First-principles data

## Sr3Co2O7 in P-1
r²SCAN+U results
net magnetization: 0.00 μ_B/atom